Calculated properties

formula & space group & case & functional & remark & nearest-neighbour Li–N distance, charge state -1 [Å] \\
\hline
α-Si3N4 & P31c & interstitial Li & r2SCAN & this charge state isn't settled & 2.22 \\